Calculated properties

PBEsol (partly with r2SCAN force constants) + T-matrix and Boltzmann transport predicts that substitutional As on the O site in alpha-Al2O3 (No. 167) (neutral, 1 unpaired electron, 1e20 defects/cm³, averaged over directions) (remark: the same calculation in r2SCAN missed its lab check; leaves out scattering by the defect's spin or reorientation) has a κ_ph at 300 K for a 20 nm phonon-boundary scattering length of 9.66 W/(m K), a κ_ph at 300 K for a 100 nm phonon-boundary scattering length of 14.2 W/(m K) and a κ_ph at 300 K for a 1000 nm phonon-boundary scattering length of 20.0 W/(m K).
harmonic transition-state theory on r2SCAN+rVV10//rev-vdW-DF2 predicts that the reaction AlH3(N(CH3)3)* → AlH2(N(CH3)3)* + H* on Mo(110) precovered with 2.9 (CH3)3CN per nm² (1.75 nm² cell) (remark: the same calculation in rev-vdW-DF2 missed its lab check on clean surfaces' barriers; may be too fast, as any rise to the separated fragments isn't counted) has a log10 γ (reaction probability per gas-phase collision with the surface, no blocking by the layer, 300 °C) of 0.0.
r2SCAN predicts that He bound to the Al vacancy in AlIr (No. 221) (He next to 8 Ir and 6 Al) (remark: the real crystal is probably full of vacancies, unlike this ideal one) has a He Bader charge of -0.09 e and a He Bader volume of 4.8 Å³.
RPBE on r2SCAN geometries predicts that a substitutional Y impurity in W (No. 229) (remark: not checked against measurements) has a solution energy of Y relative to bulk Y of 2.13 eV.
r2SCAN predicts that Ar bound to the Mo vacancy in AlMo3 (No. 223) (Ar next to 6 Mo and 4 Al) (remark: rough, from a coarse k-mesh) has a relaxation volume ΔV_rel of 7.3 Å³.
HSE06 predicts that a substitutional Pd impurity in cubic diamond (C) (in its lowest form at each charge) has a shift of the defect formation energy on -1.5% hydrostatic volume change, q = -1, Fermi level pinned at the valence band maximum of 593 meV, a shift of the defect formation energy on +1.5% hydrostatic volume change, q = -1, Fermi level pinned at the valence band maximum of -578 meV, a change in defect formation energy at -2% biaxial strain in the (001) plane, most favorable orientation, charge state -1, Fermi level at the VBM of 1248 meV, a change in defect formation energy at +2% biaxial strain in the (001) plane, most favorable orientation, charge state -1, Fermi level at the VBM of -1607 meV, a formation energy at -1% strain under [110] uniaxial stress relative to the unstrained crystal, charge state -1, energetically most favourable orientation, Fermi level at the valence band maximum of 287 meV and a formation energy at +1% strain under [110] uniaxial stress relative to the unstrained crystal, charge state -1, energetically most favourable orientation, Fermi level at the valence band maximum of -403 meV.
HSE06 gives an O vacancy with one H 2.6 Å away (charge 0; as H on metal; the missing O was bonded to 3 In and 1 Zn; the metals nearest to the vacant site are In at 1.8 Å, Zn at 1.9 Å, In at 2.2 Å, In at 2.7 Å and In at 3.4 Å) in amorphous In-Zn oxide (In:Zn = 2:1) (remark: not checked against measurements; a learned potential made the glass; the structure isn't a minimum in HSE06; it may ionize in a larger cell) a relative energy referenced to the average of the two adjacent charge states (if positive, not stable at any Fermi level) of 1.26 eV.
r2SCAN+rVV10 gives Mn6 adsorbed on single-layer 1T-PtSe2 (lowest form found, unreacted with the surface) (remark: this method missed its lab check; rests on an intact structure that is metastable against reacting with the surface) a mean adsorption energy per atom relative to free atoms (positive = exothermic) of 2.19 eV, a ΔE of fission into supported clusters of size 4 and 2 of 0.68 eV and a ΔE of fission into supported clusters of size 3 and 3 of 2.70 eV.
r2SCAN predicts that P on Si's site with added H near the interface of SiO2 on Si(001) (model 3) (3.4 Å into the Si from interface 1) (remark: one site in one model; shallow levels aren't counted) has an equilibrium charge state at E_F = E_VBM of Si of 2 e and a q(E_F = E_C), Si of 0.00 e.
ωB97M-V/SMD//B3LYP-D4 predicts that the first transition state in the aqueous cleavage of the Si-C bond of Si(OH)3-CH3 (a cluster model of a low-k organosilicate) by acid hydrolysis with H3O⁺ (4 further explicit waters, etchant at 1 mol/L, dissociative path; at this point: Si-C breaks and H transfer) (remark: a structure keeps a stray imaginary mode) has a WBI of the Si–C bond to the leaving group of 0.44, a q_IAO(central Si) of 1.92 e and a leaving C atom charge (IAO) of -0.93 e.
HSE06 on r2SCAN geometries predicts that an O atom (bonded to 1 In and 3 Zn; 3.35 Å from the defect) at interstitial H (charge -1; as H on metal; nearest metals Zn at 1.6 Å, In at 1.9 Å, Ga at 3.4 Å, Zn at 3.5 Å and Zn at 3.5 Å) in amorphous In-Ga-Zn oxide (In:Ga:Zn = 2:1:2) (remark: such values missed their lab check; a learned potential made the glass; usually not the lowest form at this charge; the sign means little, as η is near 1) has a nuclear quadrupole coupling constant C_Q of ¹⁷O of -3.40 MHz.
binary-encounter-Bethe (BEB) theory on G0W0 levels//ωB97X-D3(BJ) predicts that gaseous AlBr3(NHMe2) (name: tribromo(dimethylamine)aluminium) (remark: not checked against measurements) has an electron-impact ionisation rate coefficient for Maxwellian electrons at kT = 2 eV of 7.6e-16 m³/s, an electron-impact ionisation rate coefficient for Maxwellian electrons at kT = 3 eV of 6.2e-15 m³/s, an electron-impact ionisation rate coefficient for Maxwellian electrons at kT = 5 eV of 3.9e-14 m³/s and an electron-impact ionisation rate coefficient for Maxwellian electrons at kT = 10 eV of 1.9e-13 m³/s.
rev-vdW-DF2 predicts that CN* on Al/Cu-terminated θ-CuAl2(101) (1.41 nm² cell) (remark: the surface itself rearranges; at best metastable in rev-vdW-DF2) has a WF at 5.7 per nm² of 5.31 eV and a layer-averaged Bader charge of the adsorbates at a surface density of 5.7 nm⁻² of -0.98 e.
harmonic transition-state theory on r2SCAN+rVV10//rev-vdW-DF2 predicts that the decomposition of SiH2Br2* into SiH2Br* and Br* over the Mo/Si-terminated (110) facet of MoSi2 in its tetragonal phase (remark: the same calculation in rev-vdW-DF2 missed its lab check on barriers; it probably has a faster way to split; the saddle is mainly another motion than the bond's breaking) has a log10 of the rate constant of the forward reaction in s⁻¹ at 200 °C of 9.9, a log10 of the rate constant of the forward reaction in s⁻¹ at 300 °C of 10.4, a log10 of the rate constant of the forward reaction in s⁻¹ at 400 °C of 10.6, a base-10 logarithm of the per-site reverse rate constant in s⁻¹ at 300 °C and unit coverages of 8.5 and a log10 of the reaction probability per gas-surface collision at 300 °C of 0.0.
rev-vdW-DF2 gives the band of the O-H stretch of weakly hydrogen-bonded OH bonded to Si (the higher in wavenumber of 2 such; 2 modes per cell) at the reacting site after the step O-SiMe3* + AlCl3 → O-AlCl2* + SiMe3Cl (earlier: SiMe3(NMe2) binds at O-H and loses NMe2 as HNMe2) on hydroxylated α-cristobalite SiO2(101) (single silanols, 4.9 OH/nm²) (1.6 nm² cell) (remark: such values missed their lab check in r2SCAN+rVV10; the product may have lower forms) a harmonic band position averaged over modes with intensities as weights of 3602 cm⁻¹.
rev-vdW-DF2//r2SCAN+rVV10 predicts that the reaction Cl* + H* → HCl(g) (recombinative desorption) at neighbouring atoms of two dimers in one row (Si-Cl and Si-H) on otherwise H-covered Si0.25Ge0.75(001)-2×1 (2.51 nm² cell) (remark: not checked against measurements; one random arrangement of the alloy) has a reaction energy including product desorption of 3.09 eV, a reaction energy ΔE before by-product desorption, products adsorbed of 2.85 eV and an energy of desorption of the gaseous product of 0.24 eV.
rev-vdW-DF2 predicts that the reaction SiN(CH3)2* → N(CH3)2* + Si* on Sc/Si-terminated ScSi(010) (axes c < a < b) has a N-Si separation at the saddle point for the dissociating bond of 2.57 angstrom, a magnitude of the TS imaginary frequency with the slab atoms held fixed of 152 cm⁻¹, a net Bader charge of the adsorbate at the transition state of -1.07 e and a zero-point energy contribution to the forward activation barrier of -0.04 eV.
r2SCAN ΔSCF gives a F–Ga defect pair (F_i–Ga_Si) in 4H-SiC (No. 186) (4H polytype, charge 0, on the Si site with 4 C at 1.89 to 1.90 Å, atom: Ga with 1 F at 1.83 Å, 3 C at 1.91 to 1.96 Å and 1 Si at 2.64 Å, part of the defect) (remark: such values missed their lab check, which had only other elements) a Ga 2p core-level binding energy shift relative to substitutional Ga on the Si site in charge state -1 of 1.19 eV, a Ga 2p BE shift due to initial-state effects, relative to the Ga-on-Si defect at q = -1 of 1.07 eV and a final-state component of the Ga 2p CLS (vs. Ga_Si with q = -1) of 0.12 eV.
HSE06 predicts that an O vacancy with 2 neighboring O replaced by 2 N, near the a-HfO2/a-In2O3 interface (2.0 Å into the amorphous HfO2 from interface 1) (remark: one site in one model; the defect moves or rebonds away from this site; a nearby site is lower; a lower state of another sort isn't counted; includes a wider rearrangement of the stack; an unsure charge correction; this method missed its lab check) has a +6/+3 trap level above the valence band edge of amorphous In2O3 of 1.98 eV.
a collision-limit estimate on ωB97M-V//PBE0-D3(BJ) gives the gas-phase reaction Cr(CO)5(PF3) → Cr(CO)5 + PF3 (remark: not checked against measurements) a common logarithm of an upper bound on the high-pressure-limit rate constant in s⁻¹ at 200 °C of 1.2, a common logarithm of an upper bound on the high-pressure-limit rate constant in s⁻¹ at 300 °C of 4.4 and a common logarithm of an upper bound on the high-pressure-limit rate constant in s⁻¹ at 400 °C of 6.5.
LAK on r2SCAN geometries predicts that an O atom (neighbours Ga at 1.89 Å (which has 4 O), Zn at 1.96 Å (4 O), Zn at 2.07 Å (4 O), In at 2.38 Å (3 O); 3.18 Å from the defect) at an O vacancy (charge 0; the missing O was bonded to 2 In and 2 Zn; nearest metals In at 1.6 Å, Zn at 1.8 Å, In at 2.3 Å, Zn at 2.5 Å and Zn at 3.4 Å) in amorphous In-Ga-Zn-O (In:Ga:Zn = 2:1:3) (remark: such values missed their lab check; a learned potential made the glass; the sign means little, as η is near 1) has a nuclear quadrupole coupling constant C_Q of ¹⁷O of -1.67 MHz and a quadrupolar asymmetry parameter η_Q of 0.90.
LAK on r2SCAN geometries gives a Ga atom (neighbours O at 1.83, 1.88 and 1.90 Å; H at 1.56 Å; nearest metal Zn at 3.03 Å; 1.56 Å from the defect) at interstitial H (charge -1; as H on metal; nearest metals Ga at 1.6 Å, Zn at 2.1 Å, Ga at 2.9 Å, Zn at 3.0 Å and Zn at 3.3 Å) in amorphous Ga-Zn oxide (Ga:Zn = 1:1) (remark: such values missed their lab check; a learned potential made the glass; usually not the lowest form at this charge) a ⁷¹Ga QCC (C_Q) of -20.7 MHz and a quadrupolar asymmetry parameter η_Q of 0.38.
PBEsol on rescaled r2SCAN geometries predicts that a Br interstitial defect in Mo3Si (No. 223) (most stable site, Br next to 1 Si and 3 Mo, host Si displaced off the lattice sites, Br taken from HBr with release of H2) (remark: not checked against measurements; the small cell strains the interstitial, raising its energy) has a solution energy E_sol excluding zero-point energy of 9.99 eV and a solution energy with zero-point vibrational energy (ZPVE) evaluated at the r2SCAN level of 10.01 eV.
r2SCAN gives vanadium in place of an niobium atom in amorphous Ni60Nb40 (mean over sites) (remark: a learned potential made the glass) a net Bader charge of V of 0.81 e, a Bader atomic volume of V of 11.9 Å³, a μ(V) of 1.60 μ_B and a shortest interatomic distance from V of 2.56 angstrom.
RPBE at r2SCAN's lattice gives a H interstitial defect in cubic Sc2O3 (charge -1, C3 symmetry) a ⟨d(H–Sc)⟩ (defect H, 3 neighbors, 80-site cell, 1 k-point) of 2.093 angstrom.
r2SCAN+rVV10 predicts that the band of the W-Cl stretch of Cl bonded to Rh and W (mixed with the Rh-Cl stretch of Cl bonded to Rh and W; one mode per cell) at the reacting site after the step WCl5 → WCl4* + Cl* on Rh(111) with no preadsorbed species (1.0 nm² cell) (remark: the product may have lower forms) has an avg. bond length (stretching bonds) of 2.389 angstrom, a Cartesian interatomic force constant along the bond of 7.2 eV/Å² and a contribution of the assigned motion to the band of 76 %.
r2SCAN gives an O atom (bonded to 1 Ga and 3 Zn; 3.12 Å from the defect) at an O vacancy holding two H (charge 0; as two H on metals; the missing O was bonded to 1 Ga and 3 Zn; nearest metals Ga at 1.8 Å, Zn at 2.1 Å, Zn at 2.2 Å, Zn at 3.1 Å and Zn at 3.2 Å) in Ga-Zn-O in the amorphous phase (Ga:Zn at. ratio 1:2) (remark: not checked against measurements; a learned potential made the glass; includes a lasting rearrangement of the glass; with the core hole its sign may differ) an initial-state O 1s core-level shift (CLS) from the mean O binding energy in the defect-free film of 0.58 eV and an initial-state O 1s core-level binding energy shift relative to the same atom in the defect-free structure of 0.18 eV.
harmonic transition-state theory on RPBE//rev-vdW-DF2 gives RuH(PF3)4* dissociation into RuH(PF3)3* and PF3* on the Al/Ru-terminated RuAl(110) surface (remark: a lower path, on which other bonds change too, may exist) a log10 of the rate constant of the forward reaction in s⁻¹ at 200 °C of 11.4, a log10 of the rate constant of the forward reaction in s⁻¹ at 300 °C of 11.8, a log10 of the rate constant of the forward reaction in s⁻¹ at 400 °C of 12.1 and a base-10 logarithm of the per-site reverse rate constant in s⁻¹ at 300 °C and unit coverages of -3.8.
RPBE//r2SCAN+rVV10 gives the etch step F(g) → F (on its neighbour Ge), with none of the surface's bonds parted (the first reaction of F• near the Ge-Ge back bond of (*Ge)2GeBr2; once the site has reacted with 1 Br2) on (2×1)-reconstructed Ge(100) carrying one Br on every dimer atom (1.28 nm² cell) (remark: r2SCAN+rVV10 missed its lab check on barriers; a barrierless path may exist; another bond may react more easily; includes the strain of a crowded layer; its electronic state is in doubt; one ligand starts as a bridge to another atom; semilocal DFT tends to lower or remove radicals' barriers; the etchant has already bound at the start; the saddle covers only part of the step; the saddle may be that of another motion) an activation energy of the reverse reaction of 0.12 eV.
r2SCAN-D4/SMD//B3LYP-D4 predicts that Ge–Ge bond scission in GeH2(OH)-GeH3 (Ge cluster model) by aqueous HF2⁻ in the presence of NH4⁺ (3 further explicit waters, etchant at 1 mol/L, its parts already together, direct path with no adduct) (remark: this method missed its lab check) has a ΔG(separated reactants → reactant complex) at 25 °C of 22.9 kJ mol⁻¹, a first-TS Gibbs energy measured from the separated reactants, Ge-F forms, Ge-Ge breaks and 2 H transfers, 25 °C of 127.2 kJ mol⁻¹, a ΔG of the intermediate vs. separated reactants (bond broken, new group bound to the center, 25 °C) of 116.0 kJ mol⁻¹, a relative free energy of the second transition structure (H transfer) at 25 °C, with the sum of the isolated reactants set to zero of 109.5 kJ mol⁻¹ and a Gibbs free energy of the product complex relative to the separated reactants at 25 °C of 1.1 kJ mol⁻¹.
r2SCAN predicts that a free-standing 0.24 nm thick (110) film of ScAl (Pm-3m) (1 atomic layer, 300 K, current along [1-10]) (remark: not checked against measurements; the relaxation wasn't fully converged; magnetic here, unlike the bulk, perhaps spuriously) has a ballistic conductance per unit width of 1.96 G₀/nm, a ballistic conductance normalised to cross-sectional area of 0.635 ×10¹⁵ S/m², a ballistic conductance per unit area normalised by its bulk value of 1.64, an electrical conductivity normalized to the bulk value for the same constant relaxation time of 1.35 and a percentage of ballistic conductance carried by majority-spin electrons of 56 %.
PBE0-D3(BJ)/SMD//B3LYP-D4 with no outer waters predicts that the aqueous conversion of [Pb(CH2N5)(OH)(H2O)3] (roughly square pyramidal, singlet, ligand bound by 1 ring N) to [Pb(CH2N5)(OH)(H2O)2] (seesaw, singlet, ligand bound by 1 ring N) (balanced by liquid water; ligand, in any protonation state: 5-aminotetrazolate) (remark: not checked against measurements) has a change in standard Gibbs free energy at 25 °C of -10.8 kJ mol⁻¹.